{"formula": "Eu2SiN3", "sg": "No. 64", "xc": "r2SCAN+rVV10", "calculated bandgap energy [eV]": 0.00}